DFT results

| Crystal | Symmetry | Case | Theory | Remark | Result |
|---|---|---|---|---|---|
| shorted capacitor of monoclinic (P21/c) Hf0.5Zr0.5O2 (001) between Si-ended CoSi2(001) electrodes | - | 8 cation planes thick, ordered alloy, clamped to the polar phase's lattice, twofold axis a along the polar phase's long axis, fluorite-type CoSi2 strained to fit the film, abrupt single-domain model | r2SCAN+rVV10 | not checked against measurements; the electrode is strained by up to 5.1% | energy relative to the same capacitor with a polar film -14 meV per formula unit; part of the energy relative to the polar capacitor that comes from the two interfaces and the field 0.20 J/m² |
| hydroxylated α-Al₂O₃(0001) with 15.3 bridging OH/nm² | - | reaction O-SiMe3* + NH3 → O-H* + SiMe3(NH2) (inhibitor's displacement; following O-H* + SiMe3(NMe2) → O-SiMe3* + HNMe2; the grafted Si is bonded to one O of the surface), 1.37 nm² surface cell | r2SCAN+rVV10 | - | H-O distance at the transition state (a bond that the reaction forms) 2.45 Å; Si-N distance at the transition state (a bond that the reaction forms) 1.88 Å; Si-O distance at the transition state (a bond that the reaction breaks) 2.34 Å; H-N distance at the transition state (a bond that the reaction breaks) 1.04 Å; lower bound on the transition state's imaginary frequency 159 cm-1 |
| clean RuAl(110) | - | O atom (bonded to H and C, and to Ru of the surface) of intact adsorbed HCOOH, surface coverage 1.00 nm⁻² | r2SCAN on r2SCAN+rVV10 geometries | at best metastable, as a reacted form is lower | Bader charge of O (ground state) -1.15 e; Bader charge of O (with the core hole, counting its charge) -0.81 e; adsorbate's gain of Bader electrons with the core hole (which overstates the charge transfer) 0.58 |
| amorphous HfO₂ film on a monolayer of MoS₂ | - | interstitial H (charge +1; 3.7 Å into the amorphous HfO2 from the interface; nearest its centre are H at 0.0 Å, O at 1.0 Å and O at 1.4 Å) in a stack | PBEsol on HSE06+D3(BJ) geometries | atoms' shifts narrowly missed their lab check; one small model of the interface | initial-state O 1s binding-energy shift caused by the defect (one atom 3.3 Å from the defect's centre, the lower in value of 2 sorts there) 0.25 eV; initial-state O 1s binding-energy shift caused by the defect (one atom 3.3 Å from the defect's centre, the higher in value of 2 sorts there) 0.34 eV; initial-state O 1s binding-energy shift caused by the defect (mean over 2 atoms 3.4 Å from the defect's centre) 0.15 eV |
| reaction IrCp(CO)2(g) + 5/12 O2(g) → Ir(s) + 5/6 CpH(g) + 17/6 CO(g) | - | - | r2SCAN+rVV10//rev-vdW-DF2 | this method missed its lab check, putting depositions too far uphill | electronic reaction energy 0.64 eV; reaction free energy with each gas at 1 bar (200 °C) -1.12 eV; reaction free energy with each gas at 1 bar (300 °C) -1.45 eV; reaction free energy with each gas at 1 bar (400 °C) -1.77 eV |
| single C adsorbate per surface cell on the (010) surface of MnP-type PtSi | - | simulation cell covering 134 Å² of surface | PBEsol + Boltzmann transport | the same calculation in r2SCAN missed its lab check on pure metals | diffuseness 1 - p of electron scattering (share of drift momentum lost, 0 if specular) 0.734; added resistivity times thickness per surface of a thick film (averaged over current directions) 21.97 μΩ cm nm; added resistivity times thickness per surface of a thick film (current along [100]) 24.13 μΩ cm nm; added resistivity times thickness per surface of a thick film (current along [001]) 19.91 μΩ cm nm; diffuse-scattering cross-section per defect 59.0 Å²; rise in resistivity times thickness over the clean surface's, scaled to one defect per nm² 17.65 μΩ cm nm |
| the gas-phase reaction TiCl4(OMe2) → TiCl4 + Me2O | - | - | a collision-limit estimate on ωB97M(2)//PBE0-D3(BJ) | not checked against measurements; at the collision or kT/h limit | log10 of an upper bound on the high-pressure rate constant in s⁻¹ (200 °C) 13.0 |
| subsurface H_i in Ru(0001) | - | least tightly bound of 9 adsorbed H per cell (15.7 per nm²), incorporated at its most favorable site up to 2.15 Å into the slab, with the others kept on the surface | BEEF-vdW on rescaled rev-vdW-DF2 geometries | the same calculation in rev-vdW-DF2 missed its lab check on pure metals | energy relative to H on the surface 0.83 eV |
| SiO₂-covered Si(001) (model #2) | - | Si atom (bonded to 1 H at 1.48 Å, 2 O at 1.61 to 1.64 Å and 1 Si at 2.36 Å; bonded to the added H; 0.6 Å into the Si from the interface) at a regular Si-Si bond with added 2 H (charge 0; 1.3 Å into the Si from the interface) in a stack | HSE06 ΔSCF | atoms' shifts narrowly missed their lab check; one small model of the interface; atoms move off their sites; the named bond stays whole, and another breaks; the frozen core made Si's shifts 12% too large in test molecules | core-level Si 2p binding-energy shift (relative to the same atom without the defect) 0.09 eV |
| ordered Ga₀.₁₂₅Al₀.₈₇₅N | #8 | substitutional Mo impurity at the Al site (MoAl), alloy with ordered site occupancy, 4b crystallographic site with 4 adjacent nitrogen atoms, 1.89 Å away on average | r²SCAN | - | distance from the Mo atom to its nearest neighbour, N (charge +3) 1.86 Å; displacement of the Mo atom from the lattice site (charge +3) 0.04 Å; distance from the Mo atom to its nearest neighbour, N (charge +2) 1.92 Å; displacement of the Mo atom from the lattice site (charge +2) 0.07 Å; distance from the Mo atom to its nearest neighbour, N (charge +1) 1.98 Å; displacement of the Mo atom from the lattice site (charge +1) 0.13 Å |
| monoclinic HfO₂, space group P21/c, doped with lanthanum (12.5% of cation sites) and containing 3.12% compensating oxygen vacancies | - | zero pressure, one Hf₂₈La₄O₆₂ SQS | DFT-LDA | not checked against measurements | energy relative to the polar Pca21 phase -2.9 meV per formula unit |
| o-Hf₀.₅Zr₀.₅O₂(100)/a-SiO₂ heterostructure | - | O atom (bonded to 1 Si at 1.63 Å and 1 Zr at 2.02 Å with an angle of 164°; at the interface) in a stack | PBEsol ΔSCF on HSE06 geometries | atoms' shifts narrowly missed their lab check; one small model of the interface; the alloy is an ordered stand-in | core-level O 1s binding-energy shift (relative to the mean line inside the orthorhombic Hf0.5Zr0.5O2) 0.38 eV; initial-state part of the O 1s shift (relative to the mean line inside the orthorhombic Hf0.5Zr0.5O2) -0.17 eV; final-state (screening) part of the O 1s shift (relative to the mean line inside the orthorhombic Hf0.5Zr0.5O2) 0.55 eV |
| W(110), with half a layer of O in threefold hollows (2×1) | - | reaction Hf(NMe2)4 → C8H23HfN4* + H* (by C-H scission, on the surface's metal atoms; Hf(NMe2)4 = tetrakis(dimethylamido)hafnium), 1.13 nm² cell | RPBE//r2SCAN+rVV10 | not checked against measurements | reaction energy (from the separated reactants to the adsorbed products) 0.86 eV |
| gaseous ReF4 | - | name: rhenium tetrafluoride | ωB97M-V//ωB97X-D3(BJ) | not checked against measurements | vertical ionization energy 11.06 eV; adiabatic ionization energy 9.81 eV; vertical electron affinity 3.00 eV |
| Si0.5Ge0.5(100), with OH on each dimer's Si and H on its Ge, on alternate sides of the row | - | recoil ejection of H from the surface, primary knock-on atom H in the topmost position, 1 H–O bond to the slab, directed along the normal toward vacuum, 1.22 nm² cell, 0 K | r2SCAN molecular dynamics | not checked against measurements; from the kinematics of one elastic head-on hit from behind, so not a sputtering threshold | minimum He ion energy to give the threshold recoil 7.94 eV; minimum Ne ion energy to give the threshold recoil 28.2 eV; minimum Ar ion energy to give the threshold recoil 53.1 eV; minimum Kr ion energy to give the threshold recoil 109 eV; minimum Xe ion energy to give the threshold recoil 169 eV; minimum electron energy to give the threshold recoil 2.34 keV |
| clean TiN(100) | - | reaction MoO2Cl2 → MoO2Cl* + Cl* at a full inhibitor layer of bis(dimethylamino)dimethylsilane (bound by SiMe2(NMe2)2 → SiC4H12N* + C2H6N*; 1.1 per nm²), 1.78 nm² supercell | r2SCAN+rVV10 | not checked against measurements; from a constrained structure, not a true saddle | transition-state energy (relative to the separated reactants) -3.71 eV; activation barrier (from the adsorbed state) 0.38 eV; shift of the transition-state energy by the inhibitor (inhibited less uninhibited surface, each at its best site) 0.25 eV |
| α-GaN | - | substitutional Cr impurity at the Ga site (CrGa), spin-3/2 center with charge 0 and roughly C1 symmetry | r2SCAN on HSE06 geometries | - | net spin on all the Cr atoms 2.75 electrons; net spin on all the Ga atoms 0.12 electrons; net spin on all the N atoms 0.13 electrons |
| Si(110) surface with its remaining dangling bonds terminated by H | - | reaction BH3(g) → BH2* + H* (dissociative adsorption) at two top atoms that surface each other across a trough (bare Si and bare Si), 1.25 nm² surface cell | r2SCAN+rVV10 | - | length of the new B-Si bond in the product 2.06 Å; length of the new H-Si bond in the product 1.61 Å |
| Cl on O's site in amorphous In-Ga-Zn oxide (In:Ga:Zn = 1:3:6) | - | at an O site originally bonded to Ga at 1.82 Å, Ga at 1.83 Å, Zn at 1.98 Å | DD-PBE0 | a learned potential made the glass; not checked against measurements; one site in one model; the ion has left its site, so it's more like an interstitial near a neutral vacancy | transition level below conduction band (+1/-1) 0.52 eV |
| anion dissociation (IrCl₂Br⁻ → IrCl₂⁻ + Br, gas phase) | - | - | ωB97M-V//ωB97X-D3(BJ) | not checked against measurements; a ground state's spin is unsure | dissociation energy at 0 K 2.30 eV |
| single Co adatom on uncoated ZrN(100) | - | without surface reaction | RPBE | the same calculation in r2SCAN+rVV10 missed its lab check | binding energy against the free atom (positive if bound) 2.47 eV |
| second transition state in the aqueous cleavage of the P-O bond of PO(OH)2-OSi(OH)3 (a cluster model of phosphosilicate glass) by water | - | 3 further explicit waters, in pure water, associative path; at this point: H transfer | ωB97M-V/SMD//B3LYP-D4 | - | P-O Wiberg bond order (bond to the leaving group) 0.53; intrinsic atomic orbital charge on the central P 2.21 e; intrinsic atomic orbital charge on the leaving O -1.02 e |
| a free-standing (100) film of 6 cation layers cut from polar orthorhombic (Pca21) HfO2 | - | polar axis c, 1×2 cell, bare, doped with 1 Si for Hf per 51 Å² cell, dopants in the second cation layer | one-shot HSE06 on r2SCAN+rVV10 orbitals and geometries | the same calculation in r2SCAN+rVV10 missed its lab check; the doped film is only metastable; includes the doped film's leaving its phase with the dopants in the middle | segregation energy from the film's middle (negative if favorable) 0.010 eV per Si |
| gas-phase dissociative ionization e⁻ + TiCp(OMe)3 → TiCp(OMe)2 + OCH3⁺ (rearranged) + 2 e⁻ | - | - | ωB97M-V//ωB97X-D3(BJ) | not checked against measurements | thermochemical threshold energy at 0 K 10.53 eV |